bare Cu(111), surface Cu atom (bonded to 9 Cu, and to 2 C of the adsorbate; 0.1 Å above the adsorbate-free surface's top heavy atom) beside reacted MgCp2 (split into C5H5Mg (on Cu) and C5H5 (on Cu)), coverage 1.14 per nm² | PBEsol ΔSCF on r2SCAN+rVV10 geometries (remark: its lab check passed, but had no case like this; other products may be lower) | core-level Cu 2p3/2 binding energy (from the Fermi level, calibrated to one measured line): 932.75 eV | core-level Cu 2p3/2 binding-energy shift (relative to the substrate's own line): -0.06 eV